DFT results

α-Al₂O₃ (space group R3̄c, #167), V_O, charge +1, spin 1/2, about C2 symmetry, nucleus: Al with 5 O at 1.79 to 1.96 Å, 2.94 Å from the atom with the most spin, mean of 2 alike
functional: r2SCAN on HSE06 geometries
remark: the isotropic part lacks core polarization
²⁷Al Fermi contact coupling A_iso: 30.2 MHz
b(²⁷Al) = (A∥ − A_iso)/2: 5.68 MHz